formula; symmetry; case; theory; remark; result
3C-carborundum; -; hydrogen incorporated on the carbon sublattice (H_C), charge +1, H relaxed off the site, like an interstitial beside a vacancy, no free-carrier scattering, 1e20 defects/cm³; PBEsol (partly with r2SCAN force constants) + T-matrix and Boltzmann transport; "the same calculation in r2SCAN missed its lab check on dopants that give free carriers; the defect's scattering is probably a little low; from a small supercell, whose images affect the defect strongly"; "⟨τ_ph-def⁻¹⟩ at 2 THz 1.6 ns⁻¹; ⟨τ_ph-def⁻¹⟩ at 3 THz 15 ns⁻¹; ⟨τ_ph-def⁻¹⟩ at 4 THz 140 ns⁻¹; ⟨τ_ph-def⁻¹⟩ at 6 THz 160 ns⁻¹; ⟨τ_ph-def⁻¹⟩ at 8 THz 130 ns⁻¹; ⟨τ_ph-def⁻¹⟩ at 12 THz 100 ns⁻¹"
rock-salt magnesium monoxide; -; manganese incorporated on the magnesium sublattice (Mn_Mg), charge +2, 3 unpaired electrons, no free-carrier scattering, 1e20 defects/cm³; HSE06 (partly with r2SCAN force constants) + T-matrix and Boltzmann transport; "the same calculation in r2SCAN missed its lab check on dopants that give free carriers; the defect's scattering is probably a little low; leaves out scattering by the defect's spin or reorientation"; "⟨τ_ph-def⁻¹⟩ at 2 THz 0.22 ns⁻¹; ⟨τ_ph-def⁻¹⟩ at 3 THz 1.2 ns⁻¹; ⟨τ_ph-def⁻¹⟩ at 4 THz 4.8 ns⁻¹; ⟨τ_ph-def⁻¹⟩ at 6 THz 77 ns⁻¹; ⟨τ_ph-def⁻¹⟩ at 8 THz 98 ns⁻¹; ⟨τ_ph-def⁻¹⟩ at 12 THz 140 ns⁻¹"
rhombohedral IGZO (ZnInGaO4); R3m; chromium incorporated on the zinc sublattice (Cr_Zn), ordered model, charge +2, 2 unpaired electrons, no free-carrier scattering, 1e20 defects/cm³; HSE06 (partly with r2SCAN force constants) + T-matrix and Boltzmann transport; "the same calculation in r2SCAN missed its lab check on dopants that give free carriers; the defect's scattering is probably a little low; leaves out scattering by the defect's spin or reorientation; the real, disordered material conducts heat much less well"; "⟨τ_ph-def⁻¹⟩ at 0.5 THz 0.028 ns⁻¹; ⟨τ_ph-def⁻¹⟩ at 1 THz 0.49 ns⁻¹; ⟨τ_ph-def⁻¹⟩ at 1.5 THz 3.3 ns⁻¹; ⟨τ_ph-def⁻¹⟩ at 2 THz 23 ns⁻¹; ⟨τ_ph-def⁻¹⟩ at 3 THz 56 ns⁻¹; ⟨τ_ph-def⁻¹⟩ at 4 THz 59 ns⁻¹"
zinc-blende BP; F-43m; interstitial Na, charge +1, no free-carrier scattering, 1e20 defects/cm³; r2SCAN + T-matrix and Boltzmann transport; this method missed its lab check on dopants that give free carriers; "⟨τ_ph-def⁻¹⟩ at 1.5 THz 0.053 ns⁻¹; ⟨τ_ph-def⁻¹⟩ at 2 THz 0.17 ns⁻¹; ⟨τ_ph-def⁻¹⟩ at 3 THz 0.94 ns⁻¹; ⟨τ_ph-def⁻¹⟩ at 4 THz 3.4 ns⁻¹; ⟨τ_ph-def⁻¹⟩ at 6 THz 30 ns⁻¹; ⟨τ_ph-def⁻¹⟩ at 8 THz 100 ns⁻¹"
c-boron nitride; -; silicon interstitial (Si_i), neutral, 1e20 defects/cm³; HSE06 (partly with r2SCAN force constants) + T-matrix and Boltzmann transport; "the same calculation in r2SCAN missed its lab check; from a small supercell, whose images affect the defect strongly"; "⟨τ_ph-def⁻¹⟩ at 3 THz 7.7 ns⁻¹; ⟨τ_ph-def⁻¹⟩ at 4 THz 48 ns⁻¹; ⟨τ_ph-def⁻¹⟩ at 6 THz 420 ns⁻¹; ⟨τ_ph-def⁻¹⟩ at 8 THz 130 ns⁻¹; ⟨τ_ph-def⁻¹⟩ at 12 THz 260 ns⁻¹; ⟨τ_ph-def⁻¹⟩ at 16 THz 230 ns⁻¹"
cassiterite (tin(IV) oxide); -; tantalum incorporated on the tin sublattice (Ta_Sn), charge +1, no free-carrier scattering, 1e20 defects/cm³; r2SCAN + T-matrix and Boltzmann transport; "this method missed its lab check on dopants that give free carriers; the defect's scattering is probably a little low"; "⟨τ_ph-def⁻¹⟩ at 1.5 THz 0.81 ns⁻¹; ⟨τ_ph-def⁻¹⟩ at 2 THz 6.8 ns⁻¹; ⟨τ_ph-def⁻¹⟩ at 3 THz 58 ns⁻¹; ⟨τ_ph-def⁻¹⟩ at 4 THz 41 ns⁻¹; ⟨τ_ph-def⁻¹⟩ at 6 THz 29 ns⁻¹; ⟨τ_ph-def⁻¹⟩ at 8 THz 72 ns⁻¹"
zinc-blende GeSi; -; rhenium incorporated on the germanium sublattice (Re_Ge), ordered model, charge -1, no free-carrier scattering, 1e20 defects/cm³; PBEsol (partly with r2SCAN force constants) + T-matrix and Boltzmann transport; "the same calculation in r2SCAN missed its lab check on dopants that give free carriers; the real, disordered material conducts heat much less well"; "⟨τ_ph-def⁻¹⟩ at 0.5 THz 0.043 ns⁻¹; ⟨τ_ph-def⁻¹⟩ at 1 THz 0.83 ns⁻¹; ⟨τ_ph-def⁻¹⟩ at 1.5 THz 7.6 ns⁻¹; ⟨τ_ph-def⁻¹⟩ at 2 THz 110 ns⁻¹; ⟨τ_ph-def⁻¹⟩ at 3 THz 64 ns⁻¹; ⟨τ_ph-def⁻¹⟩ at 4 THz 48 ns⁻¹"
monoclinic HfO2; P21/c; In on Hf's site, charge -1, no free-carrier scattering, 1e20 defects/cm³; r2SCAN + T-matrix and Boltzmann transport; "this method missed its lab check on dopants that give free carriers; the defect's scattering is probably a little low; the host's anharmonic force constants fit less well than usual"; "⟨τ_ph-def⁻¹⟩ at 1.5 THz 1.0 ns⁻¹; ⟨τ_ph-def⁻¹⟩ at 2 THz 3.1 ns⁻¹; ⟨τ_ph-def⁻¹⟩ at 3 THz 12 ns⁻¹; ⟨τ_ph-def⁻¹⟩ at 4 THz 23 ns⁻¹; ⟨τ_ph-def⁻¹⟩ at 6 THz 18 ns⁻¹; ⟨τ_ph-def⁻¹⟩ at 8 THz 42 ns⁻¹"
β-Ga2O3; C2/m; vacancy on O's site, fourfold O site, charge +2, no free-carrier scattering, 1e20 defects/cm³; PBEsol (partly with r2SCAN force constants) + T-matrix and Boltzmann transport; "the same calculation in r2SCAN missed its lab check on dopants that give free carriers; the defect's scattering is probably a little low; a lower structure may have been missed; this charge state may not be the stable one"; "⟨τ_ph-def⁻¹⟩ at 1.5 THz 4.1 ns⁻¹; ⟨τ_ph-def⁻¹⟩ at 2 THz 16 ns⁻¹; ⟨τ_ph-def⁻¹⟩ at 3 THz 85 ns⁻¹; ⟨τ_ph-def⁻¹⟩ at 4 THz 85 ns⁻¹; ⟨τ_ph-def⁻¹⟩ at 6 THz 89 ns⁻¹"
cubic boron monoarsenide; F-43m; zinc interstitial (Zn_i), charge +2, no free-carrier scattering, 1e20 defects/cm³; PBEsol (partly with r2SCAN force constants) + T-matrix and Boltzmann transport; the same calculation in r2SCAN missed its lab check on dopants that give free carriers; "⟨τ_ph-def⁻¹⟩ at 1.5 THz 0.41 ns⁻¹; ⟨τ_ph-def⁻¹⟩ at 2 THz 1.8 ns⁻¹; ⟨τ_ph-def⁻¹⟩ at 3 THz 33 ns⁻¹; ⟨τ_ph-def⁻¹⟩ at 4 THz 110 ns⁻¹; ⟨τ_ph-def⁻¹⟩ at 6 THz 91 ns⁻¹; ⟨τ_ph-def⁻¹⟩ at 8 THz 54 ns⁻¹"
wurtzite aluminium nitride; P63mc; tungsten interstitial (W_i), neutral, 1e20 defects/cm³; r2SCAN + T-matrix and Boltzmann transport; this method missed its lab check; "⟨τ_ph-def⁻¹⟩ at 2 THz 7.4 ns⁻¹; ⟨τ_ph-def⁻¹⟩ at 3 THz 60 ns⁻¹; ⟨τ_ph-def⁻¹⟩ at 4 THz 270 ns⁻¹; ⟨τ_ph-def⁻¹⟩ at 6 THz 260 ns⁻¹; ⟨τ_ph-def⁻¹⟩ at 8 THz 200 ns⁻¹; ⟨τ_ph-def⁻¹⟩ at 12 THz 260 ns⁻¹"
zinc-blende AlP; F-43m; Y on Al's site, neutral, 1e20 defects/cm³; r2SCAN + T-matrix and Boltzmann transport; this method missed its lab check; "⟨τ_ph-def⁻¹⟩ at 1 THz 0.82 ns⁻¹; ⟨τ_ph-def⁻¹⟩ at 1.5 THz 11 ns⁻¹; ⟨τ_ph-def⁻¹⟩ at 2 THz 480 ns⁻¹; ⟨τ_ph-def⁻¹⟩ at 3 THz 85 ns⁻¹; ⟨τ_ph-def⁻¹⟩ at 4 THz 100 ns⁻¹; ⟨τ_ph-def⁻¹⟩ at 6 THz 74 ns⁻¹"
beta-Si3N4; P63/m; B on N's site, 2c (on the threefold axis) N site, neutral, B relaxed off the site, 1e20 defects/cm³; r2SCAN + T-matrix and Boltzmann transport; "this method missed its lab check; this method makes the pure crystal's conductivity far too high"; "⟨τ_ph-def⁻¹⟩ at 2 THz 0.35 ns⁻¹; ⟨τ_ph-def⁻¹⟩ at 3 THz 4.8 ns⁻¹; ⟨τ_ph-def⁻¹⟩ at 4 THz 4.8 ns⁻¹; ⟨τ_ph-def⁻¹⟩ at 6 THz 99 ns⁻¹; ⟨τ_ph-def⁻¹⟩ at 8 THz 100 ns⁻¹; ⟨τ_ph-def⁻¹⟩ at 12 THz 95 ns⁻¹"
wurtzite indium mononitride; P63mc; phosphorus incorporated on the nitrogen sublattice (P_N), neutral, 1e20 defects/cm³; r2SCAN + T-matrix and Boltzmann transport; this method missed its lab check; "⟨τ_ph-def⁻¹⟩ at 0.5 THz 0.0094 ns⁻¹; ⟨τ_ph-def⁻¹⟩ at 1 THz 0.24 ns⁻¹; ⟨τ_ph-def⁻¹⟩ at 1.5 THz 2.6 ns⁻¹; ⟨τ_ph-def⁻¹⟩ at 2 THz 30 ns⁻¹; ⟨τ_ph-def⁻¹⟩ at 3 THz 45 ns⁻¹; ⟨τ_ph-def⁻¹⟩ at 4 THz 34 ns⁻¹"
zinc-blende InP; F-43m; I on P's site, charge +2, no free-carrier scattering, 1e20 defects/cm³; PBEsol (partly with r2SCAN force constants) + T-matrix and Boltzmann transport; "the same calculation in r2SCAN missed its lab check on dopants that give free carriers; the defect's scattering is probably a little low"; "⟨τ_ph-def⁻¹⟩ at 0.5 THz 0.15 ns⁻¹; ⟨τ_ph-def⁻¹⟩ at 1 THz 8.6 ns⁻¹; ⟨τ_ph-def⁻¹⟩ at 1.5 THz 93 ns⁻¹; ⟨τ_ph-def⁻¹⟩ at 2 THz 59 ns⁻¹; ⟨τ_ph-def⁻¹⟩ at 3 THz 210 ns⁻¹"
wurtzite GaN; P63mc; Pt on Ga's site, neutral, 3 unpaired electrons, 1e20 defects/cm³; PBEsol (partly with r2SCAN force constants) + T-matrix and Boltzmann transport; "the same calculation in r2SCAN missed its lab check; leaves out scattering by the defect's spin or reorientation"; "⟨τ_ph-def⁻¹⟩ at 1 THz 0.44 ns⁻¹; ⟨τ_ph-def⁻¹⟩ at 1.5 THz 10 ns⁻¹; ⟨τ_ph-def⁻¹⟩ at 2 THz 310 ns⁻¹; ⟨τ_ph-def⁻¹⟩ at 3 THz 29 ns⁻¹; ⟨τ_ph-def⁻¹⟩ at 4 THz 35 ns⁻¹; ⟨τ_ph-def⁻¹⟩ at 6 THz 54 ns⁻¹"
C; Fd-3m; interstitial Fe, charge -1, 1 unpaired electron, no free-carrier scattering, 1e20 defects/cm³; HSE06 (partly with r2SCAN force constants) + T-matrix and Boltzmann transport; "the same calculation in r2SCAN missed its lab check on dopants that give free carriers; leaves out scattering by the defect's spin or reorientation; rough, as its spin state depends on the k-points"; "⟨τ_ph-def⁻¹⟩ at 4 THz 630 ns⁻¹; ⟨τ_ph-def⁻¹⟩ at 6 THz 37 ns⁻¹; ⟨τ_ph-def⁻¹⟩ at 8 THz 120 ns⁻¹; ⟨τ_ph-def⁻¹⟩ at 12 THz 320 ns⁻¹; ⟨τ_ph-def⁻¹⟩ at 16 THz 250 ns⁻¹; ⟨τ_ph-def⁻¹⟩ at 24 THz 200 ns⁻¹"
zinc-blende GaAs; F-43m; Br on As's site, charge +2, no free-carrier scattering, 1e20 defects/cm³; r2SCAN + T-matrix and Boltzmann transport; "this method missed its lab check on dopants that give free carriers; the defect's scattering is probably a little low"; "⟨τ_ph-def⁻¹⟩ at 0.5 THz 0.053 ns⁻¹; ⟨τ_ph-def⁻¹⟩ at 1 THz 1.1 ns⁻¹; ⟨τ_ph-def⁻¹⟩ at 1.5 THz 9.4 ns⁻¹; ⟨τ_ph-def⁻¹⟩ at 2 THz 38 ns⁻¹; ⟨τ_ph-def⁻¹⟩ at 3 THz 61 ns⁻¹; ⟨τ_ph-def⁻¹⟩ at 4 THz 91 ns⁻¹"
α-aluminum(III) oxide; -; germanium incorporated on the aluminum sublattice (Ge_Al), charge -1, no free-carrier scattering, 1e20 defects/cm³; PBEsol (partly with r2SCAN force constants) + T-matrix and Boltzmann transport; "the same calculation in r2SCAN missed its lab check on dopants that give free carriers; the defect's scattering is probably a little low"; "⟨τ_ph-def⁻¹⟩ at 2 THz 1.1 ns⁻¹; ⟨τ_ph-def⁻¹⟩ at 3 THz 12 ns⁻¹; ⟨τ_ph-def⁻¹⟩ at 4 THz 200 ns⁻¹; ⟨τ_ph-def⁻¹⟩ at 6 THz 120 ns⁻¹; ⟨τ_ph-def⁻¹⟩ at 8 THz 140 ns⁻¹; ⟨τ_ph-def⁻¹⟩ at 12 THz 180 ns⁻¹"
zincite (ZnO); -; B on Zn's site, charge +1, no free-carrier scattering, 1e20 defects/cm³; PBEsol (partly with r2SCAN force constants) + T-matrix and Boltzmann transport; "the same calculation in r2SCAN missed its lab check on dopants that give free carriers; the defect's scattering is probably a little low; the longest shear waves are probably too slow"; "⟨τ_ph-def⁻¹⟩ at 0.5 THz 0.063 ns⁻¹; ⟨τ_ph-def⁻¹⟩ at 1 THz 0.71 ns⁻¹"
zinc-blende indium monoarsenide; F-43m; germanium incorporated on the arsenic sublattice (Ge_As), charge -1, no free-carrier scattering, 1e20 defects/cm³; r2SCAN + T-matrix and Boltzmann transport; "this method missed its lab check on dopants that give free carriers; the defect's scattering is probably a little low; the change in the bonds probably reaches beyond the atoms calculated; the host's gap nearly or wholly closes in this functional"; "⟨τ_ph-def⁻¹⟩ at 0.5 THz 0.0082 ns⁻¹; ⟨τ_ph-def⁻¹⟩ at 1 THz 0.36 ns⁻¹; ⟨τ_ph-def⁻¹⟩ at 1.5 THz 15 ns⁻¹; ⟨τ_ph-def⁻¹⟩ at 2 THz 9.1 ns⁻¹"
zinc-blende GaP; F-43m; W on Ga's site, charge -1, no free-carrier scattering, 1e20 defects/cm³; r2SCAN + T-matrix and Boltzmann transport; "this method missed its lab check on dopants that give free carriers; the defect's scattering is probably a little low"; "⟨τ_ph-def⁻¹⟩ at 0.5 THz 0.027 ns⁻¹; ⟨τ_ph-def⁻¹⟩ at 1 THz 0.50 ns⁻¹; ⟨τ_ph-def⁻¹⟩ at 1.5 THz 3.4 ns⁻¹; ⟨τ_ph-def⁻¹⟩ at 2 THz 20 ns⁻¹; ⟨τ_ph-def⁻¹⟩ at 3 THz 53 ns⁻¹"